Simulation summary

LAK ΔSCF on r2SCAN geometries predicts that an O atom (bonded to 1 Al at 1.71 Å and 1 Ta at 1.90 Å with an angle of 139°; 2.0 Å into the amorphous Al2O3 from the electrode's outer plane) in a stack of amorphous Al2O3 between TaN(001) electrodes (remark: atoms' shifts narrowly missed their lab check; one small model of the interface; the stack has a lower, rebuilt form; the shift's zero is unsure by a few tenths of an eV) has an O 1s BE shift (reference: mean peak position in amorphous Al2O3, 3–5.5 Å from the metal) of -1.85 eV.

LAK ΔSCF on r2SCAN geometries predicts that a hydroxyl's O at interstitial H (charge +1) in indium zinc oxide (amorphous, 1 In per 1 Zn) (remark: a learned potential made the glass; without the cell's charged background, about 0.2 eV higher per unit of positive charge; some sites aren't minima in HSE06; some sites include a lasting rearrangement of the glass) has an O 1s core-level shift (CLS) averaged over 28 sites and referenced to the mean O binding energy in the defect-free film of 1.65 eV, an Eb(O 1s, lowest of 28 sites) − Eb(O 1s, defect-free film mean) of 0.75 eV, a highest of 28 site-resolved oxygen 1s binding-energy shifts, with the oxygen mean in the defect-free film taken as zero of 2.34 eV, a ΔEB(O 1s) averaged over the 9 sites with a first coordination shell of 2 In and 1 Zn, measured from the mean O value in the film without defects of 1.49 eV, a mean O 1s binding energy of the 8 sites bound to 3 In minus that of all O atoms in the defect-free film of 1.71 eV and a ΔEB(O 1s) averaged over the 6 sites with a first coordination shell of 1 In and 2 Zn, measured from the mean O value in the film without defects of 1.93 eV.

r2SCAN ΔSCF on r2SCAN+rVV10 geometries predicts that an O atom (in BHO; bonded to H and B; accepting an H bond from O, donating an H bond to O) of the adsorbed product of the step O-H* + O-B(OH)2* → (O)2B(OH)* + H2O (earlier: BCl3 binds at O-H and loses Cl as HCl, then H2O replaces the grafted group's Cl with OH, releasing HCl (twice)) on amorphous SiO2 with 4.1 OH groups/nm² (coverage 0.69 per nm²) (remark: not checked against measurements; one small patch, and a learned potential made the glass; the surface is metastable, as it has a lower form; the product may have lower forms) has a XPS chemical shift of O 1s vs. O bonded to 2 H in H2O(g) of -1.05 eV, an O 1s binding-energy shift excluding final-state relaxation, relative to O coordinated to 2 H in gaseous H2O of 0.86 eV and a final-state contribution to the O 1s core-level shift relative to O bonded to 2 H in gas-phase H2O of -1.91 eV.

HSE06 ΔSCF on r2SCAN geometries predicts that an O atom (neighbours Ga at 1.85 Å (which has 4 O), Ga at 1.87 Å (4 O), In at 2.21 Å (5 O); 3.74 Å from the defect) at an O vacancy holding one H (charge +1; as H on metal; the missing O was bonded to 1 In and 2 Ga; nearest metals Ga at 1.8 Å, Ga at 1.9 Å, In at 2.1 Å, Ga at 3.0 Å and Ga at 3.3 Å) in amorphous In-Ga oxide (In:Ga = 1:2) (remark: not checked against measurements; a learned potential made the glass; without the cell's charged background, about 0.2 eV higher per unit of positive charge) has an O 1s core-level binding energy shift relative to the O average in the defect-free film of 0.37 eV.

r2SCAN ΔSCF on r2SCAN+rVV10 geometries predicts that an O atom (in C8H21HfO4; bonded to H, C and Hf) of reacted Hf(OEt)4 (turned into C8H21HfO4 (with H from the slab, on Ru)) on Ru(0001) fully covered with fcc-site H (coverage 0.63 per nm²) (remark: not checked against measurements; other products may be lower) has a core-level O 1s binding-energy shift (relative to O bonded to C and Hf in gaseous Hf(OEt)4, a mean over 4 such atoms, after adding the adsorbate-free surface's work function) of 1.59 eV, an initial-state part of the O 1s shift (relative to O bonded to C and Hf in gaseous Hf(OEt)4, a mean over 4 such atoms, after adding the adsorbate-free surface's work function) of 2.74 eV and a final-state (screening) part of the O 1s shift (relative to O bonded to C and Hf in gaseous Hf(OEt)4, a mean over 4 such atoms, after adding the adsorbate-free surface's work function) of -1.15 eV.

r2SCAN ΔSCF predicts that an O atom (neighbours Ga at 1.83 Å (which has 4 O), Ga at 1.89 Å (5 O), Ga at 2.01 Å (6 O)) in non-crystalline Ga2O3 (defect-free, quenched sample 6) (remark: not checked against measurements; a learned potential made the glass) has an O 1s core-level binding energy shift relative to the O average in the defect-free film of -0.04 eV.

PBEsol ΔSCF on HSE06 geometries predicts that an O atom (bonded to 2 Hf at 1.95 to 1.97 Å with an angle of 112°; 4.5 Å from the defect's centre; 0.3 Å into the monoclinic HfO2 from the interface) at interstitial H (charge -1; 4.1 Å into the amorphous SiO2 from the interface) in a stack of monoclinic HfO2(001) on amorphous SiO2 (remark: atoms' shifts narrowly missed their lab check; one small model of the interface) has a ΔBE (O 1s, same atom, with defect minus without) of -2.31 eV, an O 1s initial-state shift referenced to the same atom without the defect of -1.63 eV and a final-state component of the O 1s CLS vs. the same atom in the defect-free cell of -0.68 eV.

LAK ΔSCF on r2SCAN geometries predicts that an O atom (neighbours Ga at 1.79 Å (which has 4 O), Zn at 1.92 Å (4 O), Zn at 2.05 Å (5 O); 2.67 Å from the defect) at interstitial H (charge -1; as H on metal; nearest metals Ga at 1.6 Å, Zn at 1.7 Å, Zn at 2.7 Å, Ga at 2.7 Å and Ga at 3.2 Å) in gallium zinc oxide (amorphous, 1 Ga per 1 Zn) (remark: not checked against measurements; a learned potential made the glass; usually not the lowest form at this charge; includes a lasting rearrangement of the glass; without the cell's charged background, about 0.2 eV higher per unit of positive charge) has an O 1s core-level binding energy shift relative to the O average in the defect-free film of -0.76 eV.

r2SCAN ΔSCF predicts that an O atom (neighbours Ga at 1.85 Å (which has 4 O), Zn at 1.96 Å (4 O), In at 2.17 Å (6 O), In at 2.43 Å (4 O); 3.01 Å from the defect) at an O vacancy with one H 2.5 Å away (charge -1; as H on metal; the missing O was bonded to 3 In and 1 Ga; the metals nearest to the vacant site are Ga at 1.6 Å, In at 2.1 Å, In at 2.2 Å, In at 2.4 Å and In at 3.6 Å) in a-In–Ga–Zn–O with cation ratio In:Ga:Zn = 10:1:1 (remark: not checked against measurements; a learned potential made the glass; the structure isn't a minimum in HSE06; metals trap two of the electrons, and in HSE06 such forms are almost never as stable as charge +1; without the cell's charged background, about 0.2 eV higher per unit of positive charge) has an O 1s core-level binding energy shift relative to the O average in the defect-free film of 0.23 eV.

PBEsol ΔSCF on r2SCAN geometries gives an added O atom (bonded to 4 Ta at 1.99 to 2.07 Å; 3.2 Å into the electrode from the electrode's outer plane) at interstitial O (3.2 Å into the electrode from the electrode's outer plane) in a stack of amorphous HfO2 between TaN(001) electrodes with 4.8 more O per nm² (remark: atoms' shifts narrowly missed their lab check; one small model of the interface; the stack has a lower, rebuilt form; includes a wider rearrangement of the stack; the shift's zero is unsure by a few tenths of an eV; includes this model's interface dipole) a shift in the oxygen 1s core-electron binding energy from its mean between 3 and 5.5 Å from the metal in defect-free amorphous HfO2 of 0.59 eV, an initial-state contribution to the O 1s core-level shift relative to the average line 3 to 5.5 Å from the metal in defect-free amorphous HfO2 of 1.06 eV and an O 1s final-state shift relative to the mean line of defect-free amorphous HfO2 between 3 and 5.5 Å from the metal of -0.47 eV.

LAK ΔSCF on r2SCAN geometries predicts that an O atom (bonded to 2 Hf at 1.92 to 2.01 Å with an angle of 130°; 2.6 Å from the defect's centre; 4.2 Å into the amorphous HfO2 from the electrode's outer plane) at F on O's site (2.0 Å into the amorphous HfO2 from the electrode's outer plane) in a stack of amorphous HfO2 film with TiN(001) top and bottom electrodes (remark: atoms' shifts narrowly missed their lab check; one small model of the interface; the stack has a lower, rebuilt form) has a ΔBE (O 1s, same atom, with defect minus without) of 0.20 eV.

r2SCAN ΔSCF predicts that the O atom (of those within 4 Å) whose 1s level changes most at an O vacancy (charge 0) in indium zinc oxide (amorphous, 1 In per 2 Zn) (remark: not checked against measurements; a learned potential made the glass; some sites may ionize in a larger cell; some sites aren't minima in HSE06; some sites include a lasting rearrangement of the glass) has an O 1s core-level shift (CLS) averaged over 26 sites and referenced to the mean O binding energy in the defect-free film of -0.05 eV, an Eb(O 1s, lowest of 26 sites) − Eb(O 1s, defect-free film mean) of -0.67 eV, a highest of 26 site-resolved oxygen 1s binding-energy shifts, with the oxygen mean in the defect-free film taken as zero of 0.61 eV, a 1σ spread of the O 1s core-level binding-energy shift over 26 sites of 0.28 eV, a ΔEB(O 1s) averaged over the 8 sites with a first coordination shell of 2 In and 2 Zn, measured from the mean O value in the film without defects of 0.01 eV and a ΔEB(O 1s) averaged over the 3 sites with a first coordination shell of 1 In and 2 Zn, measured from the mean O value in the film without defects of -0.21 eV.